Simulation summary

Lu4SeS3 (Pm-3m) by LDA (remark: doubtful: it includes the strain energy of another functional's geometry) => E_mix (ref. LuS and LuSe, both Fm-3m) 22.96 meV atom⁻¹
Lu2 S1 Se1 (P4/mmm, no. 123) by r2SCAN+D4+SOC (remark: doubtful: it includes the strain energy of another functional's geometry) => E_mix (ref. LuS and LuSe, both Fm-3m) 28.80 meV atom⁻¹